Computed values

palladium selenite (PdSeO3) in P2_1/m; r2SCAN+rVV10 shifted to the HSE06 gap; refractive index at 589 nm (at 15° from c): 2.09; refractive index at 589 nm (at 22° from a): 2.19; refractive index at 589 nm (along b): 2.35
SrSc2S4 in Pnma; r2SCAN shifted to the HSE06 gap; refractive index at 589 nm (along a): 2.62; refractive index at 589 nm (along b): 2.72; refractive index at 589 nm (along c): 2.69
mercury indium chloride Hg3In4Cl4 in Amm2; r2SCAN+rVV10 shifted to the HSE06 gap; refractive index at 589 nm (along a): 3.60; refractive index at 589 nm (along b): 4.76; refractive index at 589 nm (along c): 3.27
C6H11NO3 in P21; r2SCAN+rVV10 shifted to the HSE06 gap; refractive index at 589 nm (perpendicular to the bc plane): 1.59; refractive index at 589 nm (along b): 1.61; refractive index at 589 nm (along c): 1.65
MnPtO4 in P21/c; r2SCAN+U shifted to the HSE06 gap; refractive index at 589 nm (at 23° from c): 3.40; refractive index at 589 nm (along b): 3.46; refractive index at 589 nm (at 43° from a): 3.62
sodium cerium neodymium sulfide Na4Ce3NdS8 in R-3m; r2SCAN shifted to the HSE06 gap; refractive index at 589 nm (across c): 2.18; refractive index at 589 nm (along c): 2.05
YVO3 in Imma; r2SCAN+U shifted to the HSE06 gap; refractive index at 589 nm (along a): 2.43; refractive index at 589 nm (along b): 2.10; refractive index at 589 nm (along c): 2.50
ReCl3 in R-3m; r2SCAN+rVV10 shifted to the HSE06 gap; refractive index at 589 nm (across c): 0.94; refractive index at 589 nm (along c): 2.47
cesium nickel rhodium selenide Cs2NiRh2Se4 in Fmmm; r2SCAN+rVV10 shifted to the HSE06 gap; refractive index at 589 nm (along a): 2.84; refractive index at 589 nm (along b): 2.60; refractive index at 589 nm (along c): 2.65
MgScInS4 in Imma; r2SCAN shifted to the HSE06 gap; refractive index at 589 nm (along a): 2.57; refractive index at 589 nm (along b): 2.61; refractive index at 589 nm (along c): 2.59
Tl2SeBr2Cl4 in I4/mmm; r2SCAN+rVV10 shifted to the HSE06 gap; refractive index at 589 nm (across c): 2.54; refractive index at 589 nm (along c): 2.81
calcium europium vanadium oxide Ca2EuV2O8 in R-3m; r2SCAN shifted to the HSE06 gap; refractive index at 589 nm (across c): 0.76; refractive index at 589 nm (along c): 1.70